First-principles data

Task: estimate the PBEsol result for Se substituting for Te in rock-salt GaTe [Fm-3m] (1 in 16).
Answer: a-axis length 5.785 Å, mean dopant–neighbour distance over the 6 closest atoms 2.802 Å and lattice volume change on a per-atom basis -1.087 %

Q: What does HSE06+D3 give for a sheet of CdI2 [R-3m] (3 layers)?
A: The ionization potential (IP) is 6.97 eV.

Q: What does LDA give for Zr5TiZn6 [Cmmm] (remark: doubtful: it includes the strain energy of another functional's geometry)?
A: The formation energy from the elements is -0.27 eV atom⁻¹.

Q: What does HSE06 give for RbKCu$_2$H$_4$ [F$\bar{4}$3m] (remark: doubtful: the cell's symmetry or starting geometry may have kept it from a lower structure)?
A: The mean distance to the closest neighbouring atom is 2.067 Å, the a-axis length is 7.774 Å, the average bond length from K to its 4 closest atoms is 3.223 Å and the average bond length from Rb to its 4 closest atoms is 3.223 Å.

Q: What does HISS give for the Si$_\text{In}$ defect in Ge$_2$BiInTe$_5$ [P3m1] (site fraction 1/4)?
A: The density of states within about 0.4 eV of the Fermi energy is 0.147 states/eV per atom.

Q: What does SCAN+rVV10 give for the P$_\text{O}$ defect in KScO$_2$ [P6$_3$/mmc] (site fraction 1/16)?
A: The net μ$_{spin}$ per cell is 1.008 μ_B and the largest local spin magnetic moment μ$_{spin}$ is 0.334 μ_B.

Task: estimate the r2SCAN result for V substituting for Ti in TiNb2Cu [P4mm] (1 in 8).
Answer: density of states within about 0.4 eV of the Fermi energy 0.977 states/eV per atom

Task: estimate the HSE06 result for the (100) surface of Mg2ScZn [I4/mmm] (9.0 Å film).
Answer: work function Φ 3.64 eV

Task: estimate the r2SCAN result for the As$_\text{Sb}$ defect in AgCuSb [P4/nmm] (site fraction 1/8).
Answer: a-axis length 4.198 Å, unit-cell edge length c 6.314 Å, mean dopant–neighbour distance over the 9 closest atoms 2.748 Å and lattice volume change on a per-atom basis -1.436 %

Q: What does r²SCAN+D3(BJ) give for a nanosheet of Hf$_3$TaSe$_4$Te$_4$ [Cm] (2-layer-thick film)?
A: The mean distance to the closest neighbouring atom is 2.702 Å, the geometric thickness (center to center of the outermost atoms) is 10.29 Å and the mean layer spacing is 6.616 Å.

Q: What does SG4 give for a (10-10) film of Cs2LaAgI6 (about 7 Å thick, with Br for the outermost I)?
A: The ionization potential (IP) is 4.98 eV.

Task: estimate the r2SCAN result for W substituting for Mo in MgMo2Si2 [P4/mbm] (1 in 12).
Answer: density of states within about 0.4 eV of the Fermi energy 0.190 states/eV per atom

Q: What does N12 give for the Pb$_\text{Si}$ defect (5-fold site) in Mg$_5$Si$_3$ [I4/mcm] (Pb doping level: 16.7%)?
A: The density of states within about 0.4 eV of the Fermi energy is 0.369 states/eV per atom.

Task: estimate the HSE06 result for the (100) surface of Ti2Ga3 [P4/m] (15.5 Å film).
Answer: work function Φ 4.14 eV

Q: What does r2SCAN give for Y3GeTe2 [Immm]?
A: The a-axis length is 4.274 Å, the cell length b is 6.057 Å, the unit-cell edge length c is 13.09 Å, the mass per unit volume is 5.826 g cm⁻³, the mean distance to the closest neighbouring atom is 2.953 Å and the shortest interatomic distance is 2.864 Å.

Q: What does HSE06 give for the Mg$_\text{Mo}$ defect (10-fold site) in MoAl$_4$ [Cm] (site fraction 1/6)?
A: The substitutional energy is 2.49 eV.

Q: What does r²SCAN+SOC give for the neutral Al$_\text{Mg}$ defect in Mg$_3$Y$_3$PtCuAl [P3] (supercell of 27 atoms)?
A: The density of states within about 0.4 eV of the Fermi energy is 0.591 states/eV per atom.

Q: What does rVV10 give for the P$_\text{Se}$ defect in AlSeI [C2/m] (site fraction 1/12)?
A: The calculated largest E$_g$ near the Fermi energy is 1.788 eV and the calculated occupied-unoccupied gap is 0.000 eV.

Task: estimate the HSE06 result for the (100) surface of Al$_3$PAs$_2$ [I$\bar{4}$m2] (7.9 Å thick layer).
Answer: calculated lowest direct band-gap energy E$_{dir}$ 2.338 eV

Q: What does r2SCAN give for Co substituting for Ni in SrNiCu2Ga4 [R-3m] (1 in 4)?
A: The a-axis length is 4.112 Å, the unit-cell edge length c is 28.05 Å, the mean dopant–neighbour distance over the 8 closest atoms is 2.515 Å and the lattice volume change on a per-atom basis is -0.117 %.

Q: What does r2SCAN give for the (11$\bar{2}$0) surface of hcp Au [P6$_3$/mmc] (8.5 Å thick layer)?
A: The mean distance to the closest neighbouring atom is 2.773 Å, the slab thickness between the outermost nuclei is 6.982 Å and the shortest interatomic distance is 2.741 Å.

Q: What does r2SCAN give for TiMnRuSi [F$\bar{4}$3m]?
A: The density of states within about 0.4 eV of the Fermi energy is 0.650 states/eV per atom, the spin polarization near E$_F$ is -92.00 % and the largest local spin magnetic moment μ$_{spin}$ is 1.257 μ_B.

Task: estimate the r2SCAN result for F substituting for O in Cs3PtO4 [I4/mmm] (1 in 16).
Answer: density of states within about 0.4 eV of the Fermi energy 0.847 states/eV per atom

Task: estimate the MS-B86bl result for Sb substituting for Bi in Ca2BiAsO6 [Cmc21] (1 in 4) (remark: doubtful: it includes the strain energy of another functional's geometry).
Answer: substitutional energy -0.38 eV